Calculated properties

According to HSE06 hybrid DFT, In substituting for Sn (site 3 of 3) in Ni5Sn7 [I4mm] (1 in 21) has a substitution energy E$_{sub}$ of -0.37 eV.
At the DFT (PBEsol) level, In2Al2N3Sb [Pm] shows a near-Fermi-level density of states (DOS, window half-width ≈ 0.4 eV) of 0.159 states/eV per atom.
According to PET-OMat-S+D3(BJ) (machine-learned potential), Er replacing Y in double perovskite Ba$_{2}$YSbO$_{6}$ (1 in 4) has a substitution energy E$_{sub}$ of -0.14 eV.
According to r2SCAN meta-GGA, Al replacing Ge in BaZrGeO$_{5}$ [C2/c, monoclinic] (1 in 4) has a substitution energy E$_{sub}$ of -1.14 eV.
At the MVS level, the (110) surface of NaAlSe2 [I-42d] (7.0 Å film) shows an electron affinity of 2.14 eV.
According to LAK, PdPtAg$_{7}$ [P$\bar{6}$, hexagonal] has a near-Fermi-level density of states (DOS, window half-width ≈ 0.4 eV) of 0.291 states/eV per atom.
According to optB86b-vdW, a neutral La-on-Pt antisite (site 2 of 3) in La2Pt4Zn3Al [P-4m2] (30-atom cell) has a near-Fermi-level density of states (DOS, window half-width ≈ 0.4 eV) of 0.637 states/eV per atom.
According to r2SCAN meta-GGA, Cs$_{3}$Rb$_{2}$CuBi$_{2}$ [R$\bar{3}$m, rhombohedral] has a formation enthalpy of -0.44 eV atom⁻¹.
At the r2SCAN+rVV10 level, Cu substituting for Cd in CdZn4O5 [I-4m2] (1 in 5) shows a total spin magnetic moment of the cell of 1 μB and a maximum site-projected spin moment of 0.600 μB.
According to r2SCAN meta-GGA, Si$_{4}$C$_{3}$Sn(11$\bar{2}$0) surface [R3m, rhombohedral] (8.3 Å film) has a surface formation energy of 1.33 J m-2.
At the HSEsol level, CaCu2O4 [I41/a] shows a calculated largest eigenvalue gap in the neighborhood of the Fermi level of 2.141 eV and a calculated energy of the lowest unoccupied state relative to the highest occupied state of 2.141 eV.
According to r2SCAN meta-GGA, Ag$_{3}$PSe$_{4}$ [Pmn2$_{1}$, orthorhombic] has a cell parameter a of 7.957 Å, a length of lattice vector b of 7.344 Å and a lattice parameter c of 6.675 Å.